With ωB97X-D3(BJ), we obtain for gaseous Si(OMe)2(OEt) (name: ethoxodimethoxosilicon) a distance between the central Si atom and a coordinating O atom of 1.643 Å, a smallest O–Si–O valence angle of 108 degrees and a largest O–Si–O bond angle of 109 degrees. With B3LYP-D4/C-PCM, we obtain for the second intermediate species formed as H3PO4 splits the silicon–oxygen bond of Si(OH)3-OSiH3 (a cluster mimicking SiO2) in aqueous solution (3 further explicit waters, etchant at 1 mol/L, associative path; at this point: adduct) a Si–O_LG distance (LG: leaving group) of 1.909 Å. With B3LYP-D4/C-PCM, we obtain for the fourth transition state in the aqueous cleavage of the Si-O bond of SiF3-OSi(OH)3 (a cluster model of SiO2) by water (helped by ethylenediamine) (3 further explicit waters, etchant at 1 mol/L, associative path; at this point: Si-O breaks and H transfer) a Si–O_LG distance (LG: leaving group) of 2.397 Å and a magnitude of the unstable-mode frequency of 70 1/cm. With B3LYP-D4/C-PCM, we obtain for the TS1 structure on the aqueous-phase pathway for Si–O scission of SiF3-OSi(OH)3 (a molecular model of SiO2) by the NH2O⁻ anion (3 further explicit waters, etchant at 1 mol/L, associative path; at this point: Si-O forms and H transfer) a Si–O_LG distance (LG: leaving group) of 1.603 Å, a magnitude of the unstable-mode frequency of 180 1/cm, an interatomic distance r(Si-O) for the developing bond of 2.202 Å and an angle of the bond being formed to the leaving-group bond of 87 degrees. With B3LYP-D4/C-PCM, we obtain for the first transition state in the aqueous cleavage of the Si-O bond of SiH(OSiH3)2-OSiH3 (a cluster model of hydrogen silsesquioxane) by HF (3 further explicit waters, etchant at 1 mol/L, associative path; at this point: Si-F forms and H transfer) a Si–O_LG distance (LG: leaving group) of 1.666 Å, a magnitude of the unstable-mode frequency of 158 1/cm, an interatomic distance r(Si-F) for the developing bond of 2.091 Å and an angle of the bond being formed to the leaving-group bond of 83 degrees. With B3LYP-D4/C-PCM, we obtain for the third intermediate in the aqueous cleavage of the Si-O bond of Si(OH)F2-OSi(OH)3 (a cluster model of SiO2) by HF2⁻ (3 further explicit waters, etchant at 1 mol/L, associative path; at this point: adduct) a Si–O_LG distance (LG: leaving group) of 2.020 Å. With ωB97X-D3(BJ), we obtain for the transition state of the gas-phase ligand exchange Cu(acac)2 + SiH2Cl2 → Cu(acac)Cl + SiH2ClOC(CH3)(CHC(CH3)(O)) (doublet path; acac: acetylacetonate) a Si···O separation in the nascent bond of 1.95 Å and a Mayer bond order of the forming Si-O bond of 0.50. With B3LYP-D4/C-PCM, we obtain for the second intermediate in the aqueous cleavage of the Si-O bond of Si(OSiH3)F2-OSiH3 (a cluster model of SiO2) by HF with HCl (3 further explicit waters, etchant at 1 mol/L, its parts already together, associative path; at this point: adduct) a Si–O_LG distance (LG: leaving group) of 1.870 Å. Calculations on the first intermediate in the aqueous cleavage of the Si-O bond of Si(OH)2-O in the ring Si(OH)2O(SiH2O)4 (a cluster model of SiO2) by H3PO4 (3 further explicit waters, etchant at 1 mol/L, associative path; at this point: adduct) with B3LYP-D4/C-PCM yield a Si–O_LG distance (LG: leaving group) of 1.731 Å. Calculations on the second transition state in the aqueous cleavage of the Si-O bond of SiF3-OPO(OH)2 (a cluster model of phosphosilicate glass) by HF (3 further explicit waters, etchant at 1 mol/L, associative path; at this point: Si-O forms) with B3LYP-D4/C-PCM yield a Si–O_LG distance (LG: leaving group) of 1.711 Å, a magnitude of the unstable-mode frequency of 67 1/cm, an interatomic distance r(Si-O) for the developing bond of 2.968 Å and an angle of the bond being formed to the leaving-group bond of 73 degrees. With B3LYP-D4/C-PCM, we obtain for the fifth transition state in the aqueous cleavage of the Si-O bond of Si(NHSiH3)2(OH)-OSiH3 (a cluster model of silicon oxynitride) by HF with H3O⁺ (3 further explicit waters, etchant at 1 mol/L, its parts already together, associative path; at this point: Si-O breaks) a Si–O_LG distance (LG: leaving group) of 2.815 Å and a magnitude of the unstable-mode frequency of 69 1/cm. With ωB97X-D3(BJ), we obtain for the gas-phase reaction Si(OCH3)3(CH2CH2CH3) + SiH(NH2)3 → SiH(OCH3)2(CH2CH2CH3) + Si(NH2)3(OCH3) (second reactant: a molecular model of a hydride on nitride; surface modeled: silicon nitride) a R_Si–O (reacting bond in reactant 1) of 1.64 Å, a Mayer bond order in reactant 1 of the Si–O bond involved in the reaction of 1.21, a Hirshfeld atomic charge on silicon in reactant 1 of 0.51 e, a reacting Si-H bond distance in reactant 2 of 1.49 Å, a second-reactant Mayer bond order for the Si–H bond that undergoes reaction of 0.95 and a q(Si) (Hirshfeld, second reactant) of 0.42 e. With B3LYP-D4/C-PCM, we obtain for the third intermediate in the aqueous cleavage of the Si-O bond of SiF3-OGe(OH)3 (a cluster model of SiGe's oxide) by water (3 further explicit waters, in pure water, associative path; at this point: adduct) a Si–O_LG distance (LG: leaving group) of 1.839 Å. Calculations on the intermediate in the aqueous cleavage of the Si-O bond of Si(OSiH3)2F-OSiH3 (a cluster model of SiO2) by HF2⁻ with NH4⁺ (3 further explicit waters, etchant at 1 mol/L, its parts already together, associative path; at this point: adduct) with B3LYP-D4/C-PCM yield a Si–O_LG distance (LG: leaving group) of 1.656 Å. With B3LYP-D4/C-PCM, we obtain for the third transition state in the aqueous cleavage of the Si-O bond of SiF3-OSi(OH)3 (a cluster model of SiO2) by NH2OH (by its O) (3 further explicit waters, etchant at 1 mol/L, associative path; at this point: Si-O breaks and 2 H transfers) a Si–O_LG distance (LG: leaving group) of 1.901 Å and a magnitude of the unstable-mode frequency of 432 1/cm. Calculations on the product complex of the gas-phase reaction Si(CH3)3(OCH3) + Si(OH)(NH2)3 → Si(CH3)3(OSi(NH2)3) + CH3OH (singlet; second reactant: a molecular model of a silanol on nitride; surface modeled: silicon nitride) with ωB97X-D3(BJ) yield an interatomic distance R(Si-O) for the bond cleaved during the reaction of 3.95 Å, a Mayer bond order of the Si–O bond broken in the reaction of 0.00, an interatomic distance R(H-O) for the bond cleaved during the reaction of 3.36 Å, a Mayer bond order of the H–O bond broken in the reaction of 0.00, a r_Si–O (bond formed during the reaction) of 1.65 Å and a MBO(Si–O) for the bond formed during the reaction of 1.08. With B3LYP-D4/C-PCM, we obtain for the fourth transition state in the aqueous cleavage of the Si-O bond of SiF3-OSiH3 (a cluster model of SiO2) by HF (3 further explicit waters, etchant at 1 mol/L, associative path; at this point: Si-O breaks and H transfer) a Si–O_LG distance (LG: leaving group) of 3.042 Å and a magnitude of the unstable-mode frequency of 70 1/cm. With B3LYP-D4/C-PCM, we obtain for the first transition state in the aqueous cleavage of the Si-O bond of SiF3-OSi(OH)3 (a cluster model of SiO2) by OH⁻ with N(CH3)4⁺ (3 further explicit waters, etchant at 1 mol/L, its parts already together, associative path; at this point: Si-O forms and H transfer) a Si–O_LG distance (LG: leaving group) of 1.595 Å, a magnitude of the unstable-mode frequency of 110 1/cm, an interatomic distance r(Si-O) for the developing bond of 2.302 Å and an angle of the bond being formed to the leaving-group bond of 85 degrees. With ωB97X-D3(BJ), we obtain for the gas-phase reaction SiHCl3 + CH3OH → SiHCl2OCH3 + HCl a Si–O internuclear separation for the new bond in the first-listed product of 1.62 Å, a Si-O Mayer BO (bond formed, product 1) of 1.26, a charge on Si in the first product from Hirshfeld population analysis of 0.41 e, a r(H–Cl) for the bond formed in the second product of 1.28 Å and a Mayer's bond order for the new hydrogen-chlorine bond in the second-listed product of 0.99. With B3LYP-D4/C-PCM, we obtain for the fourth intermediate in the aqueous cleavage of the Si-O bond of Si(OH)3-OSn(OH)3 (a cluster model of a silicate of Sn) by H3PO4 (3 further explicit waters, etchant at 1 mol/L, associative path; at this point: adduct) a Si–O_LG distance (LG: leaving group) of 1.940 Å. With B3LYP-D4/C-PCM, we obtain for the first transition state in the aqueous cleavage of the Si-O bond of Si(OH)3-OSiH3 (a cluster model of SiO2) by H2O2 (keeping its O-O bond) (3 further explicit waters, etchant at 1 mol/L, associative path; at this point: Si-O forms and H transfer) a Si–O_LG distance (LG: leaving group) of 1.709 Å, a magnitude of the unstable-mode frequency of 470 1/cm, an interatomic distance r(Si-O) for the developing bond of 1.959 Å and an angle of the bond being formed to the leaving-group bond of 176 degrees. With B3LYP-D4/C-PCM, we obtain for the first transition state in the aqueous cleavage of the Si-O bond of Si(CH3)3-OSiH3 (a cluster model of a low-k organosilicate) by water (helped by H2SO4) (3 further explicit waters, etchant at 1 mol/L, its parts already together, associative path; at this point: Si-O forms and H transfer) a Si–O_LG distance (LG: leaving group) of 1.894 Å, a magnitude of the unstable-mode frequency of 104 1/cm, an interatomic distance r(Si-O) for the developing bond of 2.339 Å and an angle of the bond being formed to the leaving-group bond of 177 degrees. With B3LYP-D4/C-PCM, we obtain for the second intermediate in the aqueous cleavage of the Si-O bond of Si(OH)3-OH by HF2⁻ with NH4⁺ (3 further explicit waters, etchant at 1 mol/L, its parts already together, associative path; at this point: adduct) a Si–O_LG distance (LG: leaving group) of 1.903 Å, a d(Si–F) of the new bond of 1.701 Å and an angle between the newly bound group and the leaving group at the reaction center of 175 degrees. Calculations on the first transition state in the aqueous cleavage of the Si-O bond of Si(OH)3-OSi(OH)3 (a cluster model of SiO2) by water (helped by H3PO4) (3 further explicit waters, etchant at 1 mol/L, associative path; at this point: Si-O forms) with B3LYP-D4/C-PCM yield a Si–O_LG distance (LG: leaving group) of 1.631 Å, a magnitude of the unstable-mode frequency of 159 1/cm, an interatomic distance r(Si-O) for the developing bond of 2.283 Å and an angle of the bond being formed to the leaving-group bond of 81 degrees.